Simulation summary

When one argon atom introduced into the amorphous Ru50Ta50 structure (in one cell, at the highest saddle of the easiest endless path, with nearby atoms Ta 2.51, Ta 2.60, Ru 2.66, Ta 2.80, Ru 2.93, Ta 3.19 Å away) is calculated with r²SCAN (remark: a learned potential made the glass; no mode is imaginary here, as the unstable one also moves the host), the lowest of the three Ar vibrational frequencies with host atoms fixed is 133 cm⁻¹, the second-highest of the three vibrational frequencies of Ar in the frozen host is 194 cm⁻¹ and the Ar vibrational frequency (frozen host, highest of three modes) is 239 cm⁻¹. We ran r2SCAN+rVV10 on the removal of one surface atom as ZrF(g) on ZrN(100), initially unterminated, after 4.8 N/nm² were exchanged for 3 F each (0.84 nm² cell) (remark: not checked against measurements; a rebuilt layer, which a real surface needn't reach; an upper bound; its electronic state is in doubt) and found that its E_rem, lowest value among the sites found, any ligands sourced from the surface is 5.09 eV. We ran HSE06 on r2SCAN geometries on a Zn atom (bonded to 4 O; 3.64 Å from the defect) at an O vacancy (charge 0; the missing O was bonded to 2 Ga and 1 Zn; nearest metals Ga at 1.2 Å, Ga at 1.7 Å, Zn at 2.7 Å, Ga at 3.1 Å and Zn at 3.3 Å) in Ga-Zn-O in the amorphous phase (Ga:Zn at. ratio 1:1) (remark: such values missed their lab check; a learned potential made the glass) and found that its ⁶⁷Zn NMR quadrupolar coupling parameter C_Q is 24.7 MHz. When an In atom (with a share of the trapped electrons; neighbours O at 2.14, 2.19, 2.23, 2.27 and 2.44 Å; nearest metal Ga at 3.14 Å; 2.06 Å from the defect) at an O vacancy (charge 0; the missing O was bonded to 2 In and 2 Ga; nearest metals Ga at 1.6 Å, In at 2.1 Å, Ga at 2.2 Å, In at 2.4 Å and Ga at 3.4 Å) in amorphous In-Ga oxide (In:Ga = 2:1) is calculated with LAK ΔSCF on r2SCAN geometries (remark: not checked against measurements; a learned potential made the glass; the structure isn't a minimum in HSE06), the core-electron binding energy shift ΔCEBE of In 3d from the In mean in the defect-free film is -0.01 eV. When Ti on Hf's site next to interstitial O in monoclinic HfO2 (space group P21/c) (charge +1, spin 1/2, about C1 symmetry, nucleus: Hf with 8 O at 2.08 to 2.35 Å, 2.17 Å from the atom with the most spin) is calculated with HSE (remark: the isotropic part lacks core polarization), the hafnium-177 hyperfine interaction tensor eigenvalue closest to zero is -15.5 MHz, the principal component of A(¹⁷⁷Hf) with the second-largest magnitude is -16.2 MHz and the largest-magnitude principal value of the ¹⁷⁷Hf hyperfine tensor is -17.1 MHz. We ran optB86b-vdW on r2SCAN geometries on a vanadium atom occupying a Rh lattice site in orthorhombic RhSi (space group Pnma, no. 62) (remark: not checked against measurements) and found that its heat of solution of vanadium (references: bulk V and bulk Rh) is 1.48 eV. When *RuCl(CO)2 → *Ru(CO)2 + *Cl on the Al/Ru-terminated RuAl(110) facet is calculated with harmonic transition-state theory on optB88-vdW//rev-vdW-DF2 (remark: the same calculation in rev-vdW-DF2 missed its lab check on barriers), the 200 °C forward rate constant, log10(k/s⁻¹) is 8.4, the 300 °C forward rate constant, log10(k/s⁻¹) is 9.1, the 400 °C forward rate constant, log10(k/s⁻¹) is 9.6 and the log10(k_rev/s⁻¹) at 300 °C, per site at unit coverages is 9.5. We ran HSE on a Hf–O defect pair (Hf_In–O_i) in monoclinic InGaZnO4 (space group P2/m, no. 10) (with its cations ordered, on the In site with 6 O neighbours at a mean 2.19 Å, net spin 0 μB at charge +1 and 1 μB at charge 0, in a metastable form at charge +1) (remark: one charge is never the lowest (negative U)) and found that its (+/0) thermodynamic transition level above the valence band edge is 2.45 eV and its (+/0) thermodynamic transition level below the conduction band edge is 0.57 eV. We ran r2SCAN+rVV10 on a 5-atom Ti cluster on clean beta-phase Mo2N(001) (lowest form found, unreacted with the surface) (remark: this method missed its lab check; rests on an intact structure that is metastable against reacting with the surface; the slab's magnetism may be an artefact) and found that its energy gain per atom on clustering of isolated adatoms (positive if clustering is favourable) is 0.53 eV and its dissociation energy for loss of one atom as an isolated adatom is 0.45 eV. We ran r2SCAN+rVV10//rev-vdW-DF2 on CF4* on Pt(111) (remark: the same calculation in rev-vdW-DF2 missed its lab check on binding energies) and found that its ΔG_ads (harmonic approximation, 200 °C, 10 Pa) is 0.79 eV, its ΔG_ads (harmonic approximation, 300 °C, 10 Pa) is 0.99 eV and its ΔG_ads (harmonic approximation, 400 °C, 10 Pa) is 1.19 eV. We ran HISS on a C–vacancy defect pair (C_O–Va_O) in β-Ga2O3 (on the O site with 3 Ga neighbours at a mean 1.91 Å and the O site with 4 Ga neighbours at a mean 2.01 Å, net spin 0 μB at charge +2 and 1 μB at charge +1, in a metastable form at charge +2) (remark: one charge is never the lowest (negative U); the host also self-traps holes; such barriers missed their lab check, and real ones can be far lower) and found that its classical hole trapping barrier from configuration-coordinate potential energy curves, defect charge +1 before capture is 0.51 eV and its Marcus barrier height for hole trapping at the defect with charge +1 is 0.47 eV. When a H interstitial (H_i) in cubic InP (space group F-43m, no. 216) (charge 0, spin 1/2, about C3v symmetry, nucleus: In with 4 P at 2.55 to 2.56 Å, 4.23 Å from the atom with the most spin, mean of 3 alike) is calculated with HSE (remark: this charge is never the stable one; the isotropic part lacks core polarization), the smallest-magnitude principal component of the indium-115 hyperfine interaction is 143 MHz, the indium-115 hyperfine tensor eigenvalue with the second-largest absolute value is 146 MHz and the largest-magnitude principal value of the ¹¹⁵In hyperfine tensor is 164 MHz.